compound, space group, method, heat of formation [eV atom⁻¹]
MgY2B6, P6/mmm, DFT (r2SCAN), -0.46